Simulation summary

1. Si–C bond cleavage by aqueous HF2⁻ in the low-k organosilicate cluster model SiF3-CH3, microsolvated by 3 extra waters, 1 mol/L etchant, associative route: ωB97M-V/C-PCM//B3LYP-D4 (remark: this method missed its lab check) Gibbs energy of activation at 25 °C taken as the largest increase from the reactants or any preceding minimum 113.4 kJ mol⁻¹, log₁₀(k_TST/s⁻¹) per bond (25 °C, [etchant] = 1 M) -7.1
2. fluorine substituting for oxygen in amorphous gallium zinc oxide with Ga:Zn = 1:5, at an O site with original bond lengths of 1.88 and 1.90 Å (Zn–O) and 1.98 Å (Ga–O): HSE06 (relaxed in HSE06) (remark: a learned potential made the glass; not checked against measurements; one site in one model) energy change on filling the oxygen vacancy from ½F2 (charge 0 before and +1 after, Fermi level at the conduction band edge, negative if favourable) -3.99 eV, energy change on filling the oxygen vacancy from ½F2 (charge +2 before and +1 after, Fermi level at the conduction band edge, negative if favourable) -4.72 eV
3. CF2/m-HfO2(-111) adsorption system, fluorinated surface with 18.3 fluorine atoms/nm², molecular adsorption, coverage 0.76 nm⁻²: HSE06-D3//r2SCAN+rVV10 (remark: not checked against measurements; the surface is metastable, as it has a lower form) adsorption energy E_ads (negative = exothermic) -0.88 eV
4. Al at the Σ5 (210)[001] symmetric tilt grain boundary in bcc Mo, most stable site, one solute atom per 0.89 nm²: r2SCAN closest Al-Mo separation at the solute atom 2.55 Å, net Bader charge of the Al solute 1.36 e, Al solute Voronoi volume 15.1 Å^3
5. the reaction NH2NH* → NH2N* + H* on Rh(211): rev-vdW-DF2 stretched N-H bond length in the TS geometry (bond breaking) 1.42 Å, magnitude of the TS imaginary frequency with the slab atoms held fixed 1277 cm^-1, Q_ads^TS (Bader, net) -0.24 e, zero-point energy correction to the forward activation energy -0.28 eV
6. tetragonal (P42/nmc) ZrO2 with Gd on 6.25% of the cation sites and compensating vacancies on 1.56% of the O sites, clamped to the polar phase's (001) plane at +2% biaxial strain, in its own lowest orientation, one quasi-random Zr30Gd2O63 cell: HSE06 on r2SCAN+rVV10 geometries (remark: not checked against measurements; the tetragonal cell is distorted, and is tetragonal only on average; 4f levels left out) HOMO offset relative to the polar Pca2_1 film, with levels aligned at the anions -0.06 eV, conduction band minimum relative to that of the polar Pca21 film (aligned at the anions) 0.56 eV
7. Ir on Pt's site beside a vacancy of S in free-standing monolayer 1T-PtS2: dielectric-dependent range-separated hybrid r2SCAN lowest-energy charge state for a mid-gap Fermi level 0.00 e, upper limit of the stable charge-state range 1 e, lowest accessible stable charge state q -1 e
8. paratellurite (tellurium dioxide), point defect Cr_{Te}: DD-RSH-CAM (remark: less sure for a partly filled d or f shell; a charge may not be stable; the host's gap may be too wide; this method missed its lab check) (2+/+) charge transition level above the VBM 0.22 eV, (2+/+) charge transition level below the CBM 4.71 eV, (+/0) charge transition level above the VBM 0.43 eV, (+/0) charge transition level below the CBM 4.50 eV
9. monoclinic (P21/c) HfO2 with Al on 6.25% of the cation sites, Si on 3.12% of the cation sites and compensating vacancies on 1.56% of the O sites, stress-free, one quasi-random Hf29Al2SiO63 cell: HSE06 on r2SCAN+rVV10 geometries (remark: not checked against measurements) theoretical VBM–CBM gap (counting any defect levels) 5.70 eV
10. gaseous Bi(SiH3)2, name: bis(silyl)bismuth: ωB97M-V without VV10//ωB97X-D3(BJ) net dipole moment 0.79 D
11. precursor complex in the gas-phase ligand metathesis of WCl5 with SiH(CH3)3 giving WHCl4 and SiCl(CH3)3, doublet spin state: ωB97M-V//ωB97X-D3(BJ) (remark: not checked against measurements; strong spin-orbit coupling is left out) enthalpy change from the free reactants at 298 K -43.8 kJ mol⁻¹
12. wurtzite gallium nitride, O_{N}-Va_{Ga} complex, charge 0, spin 1, about Cs symmetry, nucleus: Ga with 4 N at 1.92 to 1.95 Å, 1.92 Å from the atom with the most spin, mean of 2 alike, the higher in isotropic coupling's size of 2 such: HSE06 (remark: the ground state is unsure; the isotropic part lacks core polarization) principal value of A(⁶⁹Ga) closest to zero -50.4 MHz, intermediate-magnitude principal value of the ⁶⁹Ga hyperfine tensor -51.3 MHz, principal value of A(⁶⁹Ga) with the greatest magnitude -51.9 MHz
13. amorphous InGaZnO_x (In/Ga/Zn molar ratio 5/1/6), In atom (neighbours O at 2.08, 2.13, 2.16 and 2.20 Å; H at 1.85 Å; nearest metal Zn at 2.81 Å; 1.85 Å from the defect) at interstitial H (charge -1; as H on metal; nearest metals In at 1.9 Å, Zn at 1.9 Å, Zn at 3.0 Å, In at 3.1 Å and In at 3.3 Å): HSE06 ΔSCF on r2SCAN geometries (remark: not checked against measurements; a learned potential made the glass; usually not the lowest form at this charge; without the cell's charged background, about 0.2 eV higher per unit of positive charge) In 3d core-level binding energy shift relative to the In average in the defect-free film -0.19 eV
14. gaseous SnF2I, name: difluoroiodotin: CCSD(T)//ωB97X-D3(BJ) (remark: not checked against measurements) vertical ionisation energy (VIE) 9.62 eV, IE_ad 8.89 eV, adiabatic electron affinity 4.04 eV
15. amorphous In-Zn oxide (In:Zn = 1:1), Zn atom (bonded to 4 O at 1.91 to 2.07 Å) (the lower in coupling of 2 such), defect-free, quenched sample 4: r2SCAN (remark: such values missed their lab check; a learned potential made the glass; the sign means little, as η is near 1) QCC C_Q for Zn-67 17.8 MHz, EFG asymmetry parameter η 0.95
16. the aqueous cleavage of the Si-Sb bond of SiH2(OH)-SbH2 (a cluster model of antimony-doped silicon) by F⁻, 3 further explicit waters, etchant at 1 mol/L, associative path: ωB97M-V/C-PCM//B3LYP-D4 (remark: this method missed its lab check) Gibbs energy of activation at 25 °C taken as the largest increase from the reactants or any preceding minimum 36.2 kJ mol⁻¹, log₁₀(k_TST/s⁻¹) per bond (25 °C, [etchant] = 1 M) 6.4